Within DFT-r2SCAN, a randomly mixed alloy of Gd0.25Er0.75VO4 (I4_1/amd) is found to have a mean absolute spin magnetic moment in Gd atomic spheres with the Er 4f moments omitted of 6.87 μB.